{"compound": "BaSrZr2O6", "space_group": "P4/mmm", "system": "+1.6% uniaxial strain along [100], other dimensions held", "method": "DFT-PBEsol", "mean distance to the nearest neighbour [Å]": 2.251, "shortest distance from O to its first shell of neighbours [Å]": 2.053, "longest distance from O to its first shell of neighbours [Å]": 2.112}
{"compound": "TiZr2Se6", "space_group": "R-3", "method": "DFT-HSE06", "remark": "doubtful: the step to a band edge, which was taken from another method's bands, may not hold here", "theoretical band gap [eV]": 0.6}
{"compound": "MgSnSi2O7", "space_group": "C2", "method": "DFT-PBE", "static dielectric constant": 10}
{"compound": "GeSi5N8", "space_group": "Pm", "system": "+0.8% equibiaxial strain in (010)", "method": "GFN1-xTB (tight binding)", "volume [Å³/atom]": 12}
{"compound": "HfAuGa", "space_group": "P-6m2", "method": "SCAN", "theoretical band gap [eV]": 0.0}
{"compound": "Bi3TeSe2", "space_group": "P-3m1", "method": "DFT (LDA)", "remark": "doubtful: it includes the strain energy of another functional's geometry", "formation energy [eV/atom]": -0.2}
{"compound": "CdZn4S3Se2", "space_group": "R3m", "method": "r²SCAN+rVV10", "theoretical smallest direct gap [eV]": 1.823}
{"compound": "Hf3TiN4", "space_group": "Cmmm", "system": "+1% equibiaxial strain in (100)", "method": "DFT-PBE", "volume [Å³/atom]": 11}